DFT results

According to r2SCAN, an O atom (bonded to 1 Ga and 2 Zn; to 2 Ga and 2 Zn without the defect; 3.96 Å from the defect) at interstitial H (charge -1; as H on metal; nearest metals Zn at 1.7 Å, Zn at 1.8 Å, In at 2.2 Å, Zn at 2.5 Å and In at 3.2 Å) in amorphous-phase InGaZnO4 (remark: such values missed their lab check; a learned potential made the glass; usually not the lowest form at this charge) has an oxygen-17 quadrupolar coupling C_Q of -3.44 MHz and an electric-field-gradient (EFG) asymmetry η of 0.75.
According to r2SCAN with semicore states, an O atom (bonded to 3 In and 1 Ga at 1.86 to 2.55 Å) in a-In-Ga-O (cation ratio In:Ga = 2:1) (pristine structure from quench run 1) (remark: such values missed their lab check; a learned potential made the glass) has an oxygen-17 quadrupolar coupling C_Q of -3.26 MHz.
According to r2SCAN, an O atom (bonded to 3 In and 1 Zn at 1.92 to 2.21 Å) in amorphous In-Ga-Zn oxide (In:Ga:Zn = 1:1:4) (defect-free, quenched sample 2) (remark: such values missed their lab check; a learned potential made the glass) has an oxygen-17 quadrupolar coupling C_Q of 2.46 MHz and an electric-field-gradient (EFG) asymmetry η of 0.32.